{"compound": "PtTe2", "space_group": "P-3m1", "system": "r2SCAN structure", "method": "r2SCAN meta-GGA", "remark": "without dispersion, so weakly bound layers or chains may lie too far apart", "v_F (Fermi-surface average) [×10⁵ m/s]": 6.14}
{"compound": "bare NiSi (010) substrate (Pnma axes, b < a, c)", "system": "surface Ni atom (bonded to 6 Si, and to Zn of the adsorbate; 1.3 Å below the adsorbate-free surface's top heavy atom) beside reacted ZnMe2 (split into CH3Zn (on Ni and Si) and CH3 (on Si)), adsorbed at an areal density of 0.89/nm²", "method": "r2SCAN on r2SCAN+rVV10 geometries", "remark": "the thin slab distorts; the surface is metastable, as it has a lower form; other products may be lower", "Ni Bader charge (ground state) [e]": -0.42, "q_Bader(Ni) with the core hole (hole charge included) [e]": -0.04}
{"compound": "gas-phase dissociation SiH(OEt) → SiH + OEt", "method": "PBE0-D3(BJ)//ωB97X-D3(BJ)", "remark": "not checked against measurements; a structure keeps a stray imaginary mode", "ΔE_diss(0 K) [eV]": 4.40}
{"compound": "surface decomposition of AlH3F* to AlH3* + F* on the Al termination of Al3Ti(110)", "method": "optB88-vdW//rev-vdW-DF2", "remark": "the same calculation in rev-vdW-DF2 missed its lab check", "activation energy from the adsorbed reactant [eV]": 0.40}
{"compound": "bare Ru(0001) surface", "system": "reaction EtI → I* + C2H5* (EtI = iodoethane), 1.01 nm² periodic slab model", "method": "RPBE//r2SCAN+rVV10", "remark": "not checked against measurements", "reaction energy from the separated reactants to the adsorbed products [eV]": -1.50}
{"compound": "Si(100)-(2×1), with one OH and one H on each dimer, and every OH on the same side of the row", "system": "Cl atom (bonded to Al; accepting an H bond from O) of intact adsorbed AlMe2Cl, coverage 0.85 per nm²", "method": "r2SCAN ΔSCF on r2SCAN+rVV10 geometries", "remark": "its lab check passed, but had no case like this", "binding energy E_b of the chlorine 2p3/2 level with respect to the vacuum level of the surface without adsorbates (calibrated to one measured line) [eV]": 203.17}
{"compound": "OH/H-terminated Ge(100)-(2×1) (one of each per dimer, all OH on the same side of the dimer row)", "system": "Mo atom (in ClMoO2; bonded to 2 O and Cl, and to 2 O of the surface) of the adsorbed product of the step O-H* + MoO2Cl2 → O-MoO2Cl* + HCl, adsorbed at an areal density of 0.78/nm²", "method": "r2SCAN on r2SCAN+rVV10 geometries", "remark": "the product may have lower forms", "Mo Bader charge (ground state) [e]": 2.57}
{"compound": "Ru_3 on clean Ti-terminated TiN(111)", "system": "lowest-energy isomer identified, without surface reaction", "method": "RPBE", "remark": "the same calculation in r2SCAN+rVV10 missed its lab check; the slab's magnetism may be an artefact", "E_f/atom, referenced to the bulk metal [eV]": 0.01, "cluster binding energy per atom with respect to atoms in vacuum (> 0 if bound) [eV]": 5.96}
{"compound": "CH3C(O)CHCHCHCHCH* → CH2C(O)CHCHCHCHCH* + H* on Mo(110)", "method": "RPBE//rev-vdW-DF2", "remark": "not checked against measurements", "surface reaction energy ΔE, each adsorbate in its own cell [eV]": -0.43}
{"compound": "dehydrated amorphous SiO2 with 1.4 free OH groups per nm² and strained, exposed Si atoms", "system": "SiH4 adsorbed, 1.45 nm² periodic slab model", "method": "transition-state theory on ωB97M-V//r2SCAN+rVV10", "remark": "not checked against measurements; one patch of a glass that a learned potential made; the slab has a lower form", "E_a(molecular desorption, 250 °C) in the Arrhenius rate law [eV]": 0.23, "lg(k_des/s⁻¹), molecular desorption, T = 150 °C": 11.2, "lg(k_des/s⁻¹), molecular desorption, T = 250 °C": 11.7, "lg(k_des/s⁻¹), molecular desorption, T = 350 °C": 12.1, "lg(k_des/s⁻¹), molecular desorption, T = 450 °C": 12.3}
{"compound": "isolated Pt⁰–Pb⁰ atom pair", "system": "energies in the center-of-mass system, classical scattering by the repulsive branch of the lowest state identified", "method": "scalar-relativistic PBE0", "remark": "not checked against measurements", "cross section for momentum transfer at an energy of 100 eV [Å²]": 6.11, "cross section for momentum transfer at an energy of 300 eV [Å²]": 4.09, "cross section for momentum transfer at an energy of 1000 eV [Å²]": 2.41, "cross section for momentum transfer at an energy of 3000 eV [Å²]": 1.39}
{"compound": "gas-phase dissociation HfCp2Cl → HfCp2 + Cl", "method": "B2GP-PLYP-D3(BJ)//ωB97X-D3(BJ)", "remark": "not checked against measurements; a ground state's spin is unsure", "ΔE_diss(0 K) [eV]": 5.50}
{"compound": "regular network Ga-O bond near the interface of a-InGaZnO4 with an a-HfO2 overlayer", "system": "1.4 Å into the amorphous InGaZnO4 from interface 1, total charge 0, reaction: among the atoms of Ga-O + HF, a step that breaks Ga-O, In-O, In-O, In-O, In-F, In-O, In-O, Zn-O, Zn-O, O-Hf, O-Hf and Hf-O and forms Ga-F, Ga-O, Ga-O, Ga-O, In-O, In-O, In-O, In-O, Zn-O, O-Hf, Hf-O, Hf-O and Hf-H", "method": "RPBE", "remark": "one path at one site in one model; may include a change elsewhere in the stack; not checked against measurements", "initial-state energy relative to the isolated neutral site and gas-phase HF [eV]": -0.16, "FS energy referenced to the separated reactants, neutral site and gas-phase HF [eV]": 0.92}
{"compound": "amorphous Ga2O3", "system": "Ga atom (bonded to 5 O; to 4 O without the defect; 3.79 Å from the defect) at interstitial H (charge -1; as a hydroxyl; nearest metals Ga at 2.4 Å, Ga at 2.6 Å, Ga at 2.7 Å, Ga at 2.8 Å and Ga at 2.9 Å)", "method": "r2SCAN meta-GGA", "remark": "such values missed their lab check; a learned potential made the glass; metals trap two of the electrons, and in HSE06 such forms are almost never as stable as charge +1; includes a lasting rearrangement of the glass", "⁷¹Ga quadrupole coupling C_Q (eQV_zz/h) [MHz]": -14.6, "EFG tensor asymmetry": 0.52}
{"compound": "saturated AlN(10-10) with one Al–NH2 bond per topmost Al and one N–H bond per topmost N", "system": "band of the bend of NH bonded to three Al (2 modes per cell) at the reacting site after the step N-H* + Hf(NEtMe)4 → N-Hf(NEtMe)3* + HNEtMe, slab model with a cell area of 0.9 nm²", "method": "DFT (PBEsol)", "remark": "not checked against measurements; the product may have lower forms; rough, from few k-points", "absolute IR intensity A per cell (E ∥ surface, both directions summed) [km/mol]": 460}
{"compound": "Cl-terminated (-111) surface of monoclinic HfO2 with 9.2 Cl atoms per nm²", "system": "reaction HfBr2* + 2 Cl* → Hf vacancy + HfCl2Br2(g) at a top Hf atom (originally bonded to 4 O and 3 Cl), in-plane supercell area: 1.31 nm2", "method": "rev-vdW-DF2//r2SCAN+rVV10", "remark": "not checked against measurements; includes the strain of a crowded layer; may include a rearrangement of the surface", "desorption energy (E_des) of the etch product [eV]": 1.14}
{"compound": "In-Zn-O in the amorphous phase (In:Zn at. ratio 1:1)", "system": "metal with a share of the trapped electrons at an O vacancy holding one H (charge -1; with two electrons trapped on metals)", "method": "LAK ΔSCF on r2SCAN geometries", "remark": "not checked against measurements; a learned potential made the glass; most sites may ionize in a larger cell; some sites aren't minima in HSE06; most sites are probably less stable than at charge +1", "1σ spread of the In 3d core-level binding-energy shift over 8 sites where that atom is In [eV]": 0.25}
{"compound": "amorphous 4:2:3 indium-gallium-zinc oxide", "system": "In atom (neighbours O at 2.10, 2.27, 2.35 and 2.48 Å; nearest metal Zn at 3.13 Å; 1.5 Å from the defect) with the most spin in its sphere at an O vacancy (charge +1; the missing O was bonded to 1 In, 1 Ga and 1 Zn; nearest metals In at 1.5 Å, Zn at 2.1 Å, Zn at 2.8 Å, Ga at 3.2 Å and Ga at 3.4 Å)", "method": "r2SCAN meta-GGA", "remark": "not checked against measurements; a learned potential made the glass; this method's Ga and In couplings were 30 to 70% too small in two measured radicals; the isotropic part lacks core polarization; this form is never the stable one in HSE06", "isotropic hyperfine parameter a for In-115 [MHz]": 5529, "smallest-magnitude principal value of the ¹¹⁵In hyperfine tensor [MHz]": 5460, "¹¹⁵In hyperfine coupling tensor principal component (intermediate in magnitude) [MHz]": 5462, "largest-magnitude principal value of the ¹¹⁵In hyperfine tensor [MHz]": 5665}
{"compound": "short-circuited W(110)/Pca2_1-Hf0.5Zr0.5O2(001)/W(110) heterostructure", "system": "8 cation planes thick, ordered alloy, bcc W strained to fit the film, abrupt single-domain model, polarization counted from cubic fluorite, with Ti in place of all the outermost cations at its top interface, polarized toward the top interface", "method": "TASK on r2SCAN+rVV10 geometries", "remark": "the same calculation in HSE06 missed its lab check", "conduction-band offset from the electrode Fermi level (P away from the interface) [eV]": 2.02, "Φ_n (P pointing toward the interface) [eV]": 2.41, "p-type Schottky barrier with polarisation pointing away from the interface [eV]": 3.33, "E_F − E_V at the interface that the polarisation points towards [eV]": 2.94}
{"compound": "gas-phase reaction Mo(OMe)4 → Mo(OMe)3 + OMe", "method": "PBE0-D3(BJ)", "remark": "a ground state's spin is unsure", "Mo-O bond length to the leaving ligand in the reactant [Å]": 1.856, "total Mayer-Wiberg bond order to the leaving ligand": 0.97, "relaxed force constant (1/compliance constant) of the scissile bond [N/m]": 379, "Σq_Bader over the atoms of the leaving ligand, reactant state [e]": -0.53, "non-ZPE-corrected dissociation energy to fragments in their unrelaxed geometries [kJ/mol]": 415}
{"compound": "formation of Mo(NH)F5* and H* from Mo(NH2)F5* on the Mo/N-terminated β-Mo2N(001) slab", "method": "harmonic transition-state theory on r2SCAN+rVV10//rev-vdW-DF2", "remark": "the same calculation in rev-vdW-DF2 missed its lab check on barriers; may include the slab's own magnetism", "log₁₀ of the forward rate constant k_f (s⁻¹) at 200 °C": -0.6, "log₁₀ of the forward rate constant k_f (s⁻¹) at 300 °C": 1.8, "log₁₀ of the forward rate constant k_f (s⁻¹) at 400 °C": 3.5, "log10 of the reverse reaction rate per site in s⁻¹ at unit coverages and 300 °C": 1.1}
{"compound": "gaseous TaCl4(NHiPr)", "method": "PBE0-D3(BJ)", "dipole moment [D]": 3.62, "E(HOMO) [eV]": -8.16, "theoretical HOMO–LUMO gap [eV]": 4.97, "zero point energy [kJ/mol]": 304.2, "standard-state entropy at 298 K [J/(mol K)]": 502, "harmonic vibrational frequency of the most intense IR band [cm⁻¹]": 358}
{"compound": "cubic nickel monoaluminide (NiAl)", "space_group": "Pm-3m", "system": "freestanding 3-nm-thick (100)-oriented thin film, 21-layer slab, Al-terminated on both sides", "method": "PBEsol on rescaled r2SCAN geometries", "remark": "this method missed its lab check on elements' work functions", "work function [eV]": 3.98}
{"compound": "extra Si atom adsorbed on the terminating Si/Ti layer of FeB-type TiSi(010)", "system": "unreconstructed", "method": "r2SCAN meta-GGA", "remark": "not checked against measurements; this ideal face wouldn't be stable in equilibrium", "hTST prefactor for jumps across [001] [THz]": 19, "modulus of the imaginary normal-mode frequency at the saddle-point configuration, across [001] [THz]": 1.8}